* AlN(10-10) with each topmost Al capped by one OH and each topmost N by one H, etch step *Al + *OH + HF(g) + H2O(g) → *Al-F + H2O(g) + H2O(g) (HF turning OH into H2O, with H2O as the proton's relay), 0.93 nm² surface cell: r2SCAN+rVV10 (remark: the surface is metastable, as it has a lower form; charges from the smooth valence density) Bader effective charge of the reacting F atom at the reaction's saddle point -0.82 e